First-principles data

Within DFT-PBE, Al substituting for Cu in CuCr2Se4 (I41/amd) (1 in 4) is found to have a mean density of states in a window of roughly ±0.4 eV centred on EF of 0.251 states/eV per atom, an electron spin polarization in an energy window around EF of 72.81 %, a M_tot per cell of 22.15 μB and a largest atomic spin magnetic moment of 2.920 μB.

Within DFT-PBEsol, a 2D sheet of MnPSe3 is found to have a mean density of states in a window of roughly ±0.4 eV centred on EF of 0.333 states/eV per atom, an electron spin polarization in an energy window around EF of 33.78 % and a largest atomic spin magnetic moment of 3.984 μB.

Within DFT-PBE, BaGa2H2 (P-3m1, #164) is found to have a mean density of states in a window of roughly ±0.4 eV centred on EF of 0.070 states/eV per atom.

Within DFT-r2SCAN, zinc substituting for aluminum (ZnAl) (site 2 of 3) in Ru8CuAl7 (I4/mmm, #139) (1/14 substitution) is found to have a mean density of states in a window of roughly ±0.4 eV centred on EF of 0.819 states/eV per atom.

Ti2MoWH2 (Cm, #8) was studied in PW91, where its mean density of states in a window of roughly ±0.4 eV centred on EF equals 0.619 states/eV per atom.

A neutral N vacancy in TiNbCN (R3m) (28-atom cell) was studied in DFT-PBEsol, where its mean density of states in a window of roughly ±0.4 eV centred on EF equals 0.367 states/eV per atom.

Within DFT-PBEsol, antimony substituting for aluminum (SbAl) in antiperovskite La3AlC (1/8 substitution) is found to have a mean density of states in a window of roughly ±0.4 eV centred on EF of 0.729 states/eV per atom.

Within DFT-PBEsol, tantalum substituting for tungsten (TaW) in omega-WB2 (25% Ta-doped) (remark: doubtful: the average over energy may be far from the value at the Fermi level itself, and can even change the other way) is found to have a mean density of states in a window of roughly ±0.4 eV centred on EF of 0.265 states/eV per atom.